{"compound": "GeSi2O6", "space_group": "C2/c", "method": "r²SCAN", "direction-averaged hole mass mh (harmonic mean) [m0]": 2.287}
{"compound": "Pb2ZrSnO6", "space_group": "P4/mmm", "method": "GGA-PBE", "remark": "doubtful", "direction-averaged hole mass mh (harmonic mean) [m0]": 1.633}
{"compound": "Janus SnSSe", "space_group": "P3m1", "system": "+1% biaxial strain in the (0001) plane, other dimensions held", "method": "LDA", "direction-averaged hole mass mh (harmonic mean) [m0]": 0.597}
{"compound": "cubic Cs2NaSbCl6", "method": "r²SCAN", "direction-averaged hole mass mh (harmonic mean) [m0]": 2.211}
{"compound": "CdZnSSe", "space_group": "P3m1", "system": "-1.5% biaxial strain in the (11-20) plane", "method": "GLLB-SC", "direction-averaged hole mass mh (harmonic mean) [m0]": 0.416}
{"compound": "SrCaGe", "space_group": "Pnma", "method": "GGA-PBE", "direction-averaged hole mass mh (harmonic mean) [m0]": 0.396}
{"compound": "germanium(II) selenide", "system": "2D slab", "method": "PW91", "direction-averaged hole mass mh (harmonic mean) [m0]": 0.213}
{"compound": "AlSi2TaO8", "space_group": "I-4m2", "method": "GGA-PBEsol", "direction-averaged hole mass mh (harmonic mean) [m0]": 1.808}
{"compound": "Mo2Se3Te", "space_group": "P3m1", "system": "+1% uniaxial strain along [11-20]", "method": "vdW-DF-C09", "direction-averaged hole mass mh (harmonic mean) [m0]": 1.062}
{"compound": "SrGa2As2", "space_group": "P21/c", "method": "TASK", "direction-averaged hole mass mh (harmonic mean) [m0]": 0.707}
{"compound": "ZrSiC2", "space_group": "P63mc", "system": "-3% biaxial strain in the (0001) plane, other dimensions held", "method": "GGA-PBEsol", "direction-averaged hole mass mh (harmonic mean) [m0]": 0.567, "E(ε) − E(0) [meV per atom]": 30.40, "mean in-plane stress σ∥ (positive = tensile) [GPa]": -13.03}
{"compound": "spinel sodium wolframate", "system": "+0.8% biaxial strain in the (001) plane", "method": "GGA-PBE", "direction-averaged hole mass mh (harmonic mean) [m0]": 4.469, "E(ε) − E(0) [meV per atom]": 0.522, "mean in-plane stress σ∥ (positive = tensile) [GPa]": 0.775}
{"compound": "Cu2InAlO4", "space_group": "P-6m2", "system": "at 2 GPa", "method": "GGA-PBEsol", "remark": "doubtful: the differences between the cells may be largely numerical noise or rounding", "direction-averaged hole mass mh (harmonic mean) [m0]": 1.392}
{"compound": "Al2NP", "space_group": "P-6m2", "method": "r²SCAN", "direction-averaged hole mass mh (harmonic mean) [m0]": 1.394}
{"compound": "TlGeI3", "space_group": "R3m", "method": "GGA-PBEsol", "direction-averaged hole mass mh (harmonic mean) [m0]": 0.075}
{"compound": "15R-ZnS", "space_group": "R3m", "system": "+6.75% shear strain between [11-20] and [1-100]", "experiment": "unstrained ZnS (phase not stated): hole mass 0.58 m_e", "method": "GGA-PBE", "direction-averaged hole mass mh (harmonic mean) [m0]": 0.441, "E(ε) − E(0) [meV per atom]": 8.517, "shearing stress [GPa]": 2.061}